Computed values

[DFT (r2SCAN)] PtTi4S8 (C2/m, #12): shear modulus = 37.8 GPa, Young's modulus = 96.8 GPa, Poisson ratio = 0.28, density = 4.52 g/cm³, hydrostatic bulk modulus = 72.8 GPa, universal anisotropy index = 1.2
[r2SCAN+rVV10] C2H10N2O12S4Zn3 (C2/c): shear modulus = 13.2 GPa, Young's modulus = 34.2 GPa, Poisson ratio = 0.29, density = 2.78 g/cm³, hydrostatic bulk modulus = 26.1 GPa, universal anisotropy index = 0.81
[DFT (r2SCAN)] TaPd6Sb (P4/mmm, #123): shear modulus = 57.0 GPa, Young's modulus = 155 GPa, Poisson ratio = 0.36, density = 12.4 g/cm³, hydrostatic bulk modulus = 179 GPa, universal anisotropy index = 0.39
[DFT (r2SCAN)] Zr2NiPdCu2Al2 (P-4m2, #115): shear modulus = 42.5 GPa, Young's modulus = 117 GPa, Poisson ratio = 0.37, density = 7.25 g/cm³, hydrostatic bulk modulus = 152 GPa, universal anisotropy index = 0.26